r2SCAN+D3(BJ) run on TiSn4S4Se6 [P3m1] finished: E_form = -0.65 eV per atom
HSE06 run on Ba₂Pd₄Sn₃Bi [P-4m2, no. 115] finished: E_form = -0.82 eV per atom
r²SCAN run on Ca₂RuCuO₆ [R3, no. 146] (remark: doubtful: it includes the strain energy of another functional's geometry) finished: E_form = -1.93 eV per atom
PBEsol run on LiCdInTe2Se [P1], P1 order with 50% unlike pairs finished: E_form = -0.57 eV per atom
HSE06 run on Zr2Zn3Al3 [Pmmm] (remark: doubtful: it includes the strain energy of another functional's geometry) finished: E_form = -0.50 eV per atom
LDA run on V2Ti2O7 [Fd-3m] (remark: doubtful: it includes the strain energy of another functional's geometry) finished: E_form = -2.75 eV per atom
HSE06 run on HfZr2VN4 [C2], spins ferromagnetic finished: E_form = -1.72 eV per atom
vdW-DF-C09 run on Zr4HfCrN6 [C2/m] (remark: doubtful: it includes the strain energy of another functional's geometry) finished: E_form = -1.72 eV per atom
revTPSS run on CaCuO₂ [Pmmn, no. 59] (remark: doubtful: it includes the strain energy of another functional's geometry) finished: E_form = -1.65 eV per atom
MACE-MPA-0 (machine-learned potential) run on Bi₂Sb₂Se₃Te₃ [Pm, no. 6] finished: E_form = -0.02 eV per atom
LDA run on Nb₂MoIrO₈ [Imm2, no. 44] (remark: doubtful: it includes the strain energy of another functional's geometry) finished: E_form = -2.38 eV per atom
RPA@r2SCAN run on CoAsO₄ [Pnc2, no. 30] finished: E_form = -1.28 eV per atom
r²SCAN run on Nb2WReS8 [Pmm2] (remark: doubtful: it includes the strain energy of another functional's geometry) finished: E_form = -0.94 eV per atom
r²SCAN run on Pb2MgSnS4 [Pmm2] finished: E_form = -0.79 eV per atom
r²SCAN run on LuRu2BP [Cmcm] finished: E_form = -0.78 eV per atom
LDA run on low-cristobalite aluminium orthophosphate finished: E_form = -2.86 eV per atom [experimental value: AlPO4 (α, berlinite): formation enthalpy -1733.8 kJ/mol (298.15 K)]
SevenNet-0 (machine-learned potential) run on Ba₂Cu₂PBiO [Cm, no. 8] finished: E_form = -0.97 eV per atom
MACE-MPA-0 (machine-learned potential) run on RuAl₂ [Fm-3m, no. 225] finished: E_form = -0.35 eV per atom
PBEsol run on Mn₂Fe₅Pt [Imm2, no. 44] (remark: not the ground state) finished: E_form = -0.01 eV per atom
vdW-DF-C09 run on C10H6Cl2AgI4N2 [P-1] (remark: doubtful: it includes the strain energy of another functional's geometry) finished: E_form = 0.03 eV per atom
PET-MAD-S 1.6 (machine-learned potential) run on ordered Sn₀.₂Si₀.₈C [P3m1, no. 156] finished: E_form = 0.00 eV per atom
HSE06 run on WMoSi₃C₅ [R3m, no. 160] (remark: doubtful: it includes the strain energy of another functional's geometry) finished: E_form = 0.24 eV per atom
PET-OMat-S (machine-learned potential) run on Ca3Ga4Pb2 [C2/m] finished: E_form = -0.38 eV per atom
r²SCAN run on V₄WRu [P4/mmm, no. 123] finished: E_form = -0.25 eV per atom
LDA run on ordered Si₀.₅Ge₀.₅O₂ [Cmmm, no. 65] finished: E_form = -2.53 eV per atom
HSE06 run on Sr₂MnWO₆ [P2₁/c, no. 14] (remark: not the ground state) finished: E_form = -2.61 eV per atom
LDA run on Ta₃VCo₂ [Fmm2, no. 42] (remark: doubtful: it includes the strain energy of another functional's geometry) finished: E_form = -0.21 eV per atom
r²SCAN run on CoPd2Zn [P4mm] finished: E_form = -0.14 eV per atom
r2SCAN+SOC run on TlCu₃Se₂ [C2/m, no. 12] (remark: doubtful: it includes the strain energy of another functional's geometry) finished: E_form = -0.22 eV per atom
r²SCAN run on In₈N₃As₄Sb [P3m1, no. 156] finished: E_form = -0.01 eV per atom
PBEsol run on Ti₂VMo₂ [R-3m, no. 166] finished: E_form = -0.08 eV per atom
rMS-RPBEl run on MgTa₂O₆ (magnesium ditantalate) [Cmmm, no. 65] (remark: doubtful: it includes the strain energy of another functional's geometry) finished: E_form = -2.63 eV per atom